Computed values

Q: What does GGA-PBEsol give for a 5-atom Bi cluster on bare Ge(100), with buckled dimers (p(2×2)) (unreacted with the surface) (remark: the same calculation in r2SCAN+rVV10 missed its lab check)?
A: The relative energy of the upright or heaped isomer with respect to the flat-lying isomer is 0.33 eV.

Q: What does HSE06+D3(BJ)//r2SCAN+rVV10 give for a 2-atom Ru cluster on α-cristobalite SiO2(101) with 2.4 OSiMe3 and 2.4 OH per nm² (unreacted with the surface) (remark: the same calculation in r2SCAN+rVV10 missed its lab check; may include a change of the surface itself; an atom lies within the surface; rests on an intact structure that is metastable against reacting with the surface; the flat form isn't level)?
A: The relative energy of the upright or heaped isomer with respect to the flat-lying isomer is 0.19 eV.

Task: estimate the rev-vdW-DF2 result for a 3-atom In cluster on monolayer MoSe2 (unreacted with the surface) (remark: the same calculation in r2SCAN+rVV10 missed its lab check).
Answer: relative energy of the upright or heaped isomer with respect to the flat-lying isomer 0.42 eV

Q: What does r2SCAN+rVV10 give for 5-atom rhenium cluster on an unsupported MoS2 monolayer with one out of 16 upper-layer S atoms missing (unreacted with the surface) (remark: this method missed its lab check; rests on an intact structure that is metastable against reacting with the surface; the flat form isn't level)?
A: The relative energy of the upright or heaped isomer with respect to the flat-lying isomer is -1.98 eV.

Q: What does r2SCAN+rVV10 give for a 4-atom Ni cluster on the bare TiC(100) surface (unreacted with the surface) (remark: this method missed its lab check)?
A: The relative energy of the upright or heaped isomer with respect to the flat-lying isomer is 1.17 eV.

Task: estimate the r2SCAN+rVV10 result for a 6-atom Al cluster on bare CoSi2(111), ending in a Si-Co-Si trilayer (unreacted with the surface) (remark: this method missed its lab check; a larger cell may hold a lower, longer shape).
Answer: relative energy of the upright or heaped isomer with respect to the flat-lying isomer 0.87 eV

Task: estimate the HSE06+D3(BJ)//r2SCAN+rVV10 result for Ti_n (n = 4) on bare rutile-phase TiO2(110) (unreacted with the surface) (remark: the same calculation in r2SCAN+rVV10 missed its lab check; a larger cell may hold a lower, longer shape; rests on an intact structure that is metastable against reacting with the surface; the program warned about an electronic state; its magnetic state differs between methods; depends on the slab's thickness).
Answer: relative energy of the upright or heaped isomer with respect to the flat-lying isomer 2.28 eV

Q: What does rev-vdW-DF2 give for Sn_3 on one layer of hexagonal BN (h-BN) (unreacted with the surface) (remark: the same calculation in r2SCAN+rVV10 missed its lab check)?
A: The relative energy of the upright or heaped isomer with respect to the flat-lying isomer is 0.10 eV.

Task: estimate the RPBE result for Mn4 on θ-TaN(0001) terminated by a full NH layer in place of the next N (unreacted with the surface) (remark: the same calculation in r2SCAN+rVV10 missed its lab check; rests on an intact structure that is metastable against reacting with the surface; an idealized termination).
Answer: relative energy of the upright or heaped isomer with respect to the flat-lying isomer -0.72 eV

Q: What does r2SCAN+rVV10 give for Ir(111)-supported Re3 cluster (unreacted with the surface) (remark: this method missed its lab check)?
A: The relative energy of the upright or heaped isomer with respect to the flat-lying isomer is 2.30 eV.

Task: estimate the HSE06+D3(BJ)//r2SCAN+rVV10 result for a 4-atom iron cluster supported on monolayer HfS2 in the 1T phase (unreacted with the surface) (remark: the same calculation in r2SCAN+rVV10 missed its lab check; the program warned about an electronic state).
Answer: relative energy of the upright or heaped isomer with respect to the flat-lying isomer 0.16 eV

Q: What does GGA-PBEsol give for a 4-atom Re cluster on the bare TaC(100) surface (unreacted with the surface) (remark: the same calculation in r2SCAN+rVV10 missed its lab check)?
A: The relative energy of the upright or heaped isomer with respect to the flat-lying isomer is 3.46 eV.